{"compound": "gaseous PCl2(NHtBu)⁻", "system": "doublet, in loosely held pieces, anion of: (tert-butylamino)dichlorophosphine", "method": "ωB97X-D3(BJ)", "zero-point energy [eV]": 3.849}
{"compound": "nitrogen substituting for oxygen in amorphous indium gallium zinc oxide (In:Ga:Zn = 2:3:1)", "system": "charge +1, as N bonded to an O, with O bonded to Zn at 1.91 Å, In at 2.33 Å, and N bonded to Ga at 1.94 Å, In at 2.23 Å, In at 2.25 Å", "method": "r2SCAN meta-GGA", "remark": "a learned potential made the glass", "O-N bond length [Å]": 1.502, "highest harmonic wavenumber of the defect's atoms, with the host held [cm-1]": 798, "Bader charge of that O [e]": -0.89, "Bader charge of that N [e]": -0.89}
{"compound": "SiH4 adsorbed on the hydrogen-terminated Si0.5Ge0.5(100) surface with a (2×1) dimer reconstruction and a single H on each dimer atom", "system": "0.82 intact molecules per nm²", "method": "RPA@PBEsol//r2SCAN+rVV10", "remark": "not checked against measurements; one random arrangement of the alloy", "adsorption energy (negative if bound) [eV]": -0.17}
{"compound": "hydrogen-free silicon oxycarbide glass with 9 atomic percent carbon (simulated as Si42C10O64)", "system": "reaction Si-C + NH3 → Si-NH2 + H-C of one molecule with one Si-C bond, at one 1.96 Å bond picked for a low product, with the attacked Si bonded to 3 O and 1 C, and the leaving C to 4 Si at angles of 105°, 106° and 127° to the bond", "method": "r2SCAN on r2SCAN+rVV10 geometries", "remark": "not checked against measurements; the glass is a bond-switching model; other bonds change too", "energy of the molecule beside the bond before it reacts (relative to the free gas and the empty glass) [eV]": -0.32}
{"compound": "ScF3(100) at its fivefold site", "system": "reaction Sc* + F* + HCl(g) → ScCl* + HF(g) at a top Sc atom (originally bonded to 5 F), 1.62 nm² cell", "method": "RPBE//r2SCAN+rVV10", "remark": "not checked against measurements", "reaction energy of the ligand's uptake [eV]": 0.32}
{"compound": "clean Mo(110)", "system": "surface Mo atom (bonded to 10 Mo, and to Mo of the adsorbate; level with the adsorbate-free surface's top heavy atom; one of 2 alike) beside reacted MoCl5 (split into ClMo (on Mo) and 4 × Cl (on Mo)), surface concentration Γ = 0.89 nm⁻²", "method": "r2SCAN ΔSCF on r2SCAN+rVV10 geometries", "remark": "its lab check passed, but had no case like this; other products may be lower", "core-level Mo 3d5/2 binding energy (from the Fermi level, calibrated to one measured line) [eV]": 227.50, "core-level Mo 3d5/2 binding-energy shift (relative to the substrate's own line) [eV]": -0.39, "initial-state part of the Mo 3d5/2 shift (relative to the substrate's own line) [eV]": -0.43, "final-state (screening) part of the Mo 3d5/2 shift (relative to the substrate's own line) [eV]": 0.04}
{"compound": "monoclinic gallium(III) oxide", "system": "H in an interstitial position paired with interstitial O, q = +1, 3-coordinate O site, point group C1", "method": "RPBE at r2SCAN's lattice", "bond length H-O (the shortest at the defect, 80-site cell, one k-point) [Å]": 1.028, "distance H···O (to the nearest acceptor that the defect's H faces, 80-site cell, one k-point) [Å]": 1.454, "bond length O-O (at the defect, 80-site cell, one k-point) [Å]": 1.436}
{"compound": "reaction Al(iPr-amd)(C2H5)2* → Al(C2H5)2* + iPr-amd* on Al-terminated θ-CuAl2(001)", "system": "iPr-amd: N,N'-diisopropylacetamidinate", "method": "harmonic transition-state theory on RPBE//rev-vdW-DF2", "remark": "the saddle has no imaginary mode on a rigid slab; DFT didn't follow the whole path; the reactant is unbound in this method, so this means little", "log10 of the forward rate constant in s⁻¹ (200 °C)": 2.6, "log10 of the forward rate constant in s⁻¹ (300 °C)": 4.3, "log10 of the forward rate constant in s⁻¹ (400 °C)": 5.4}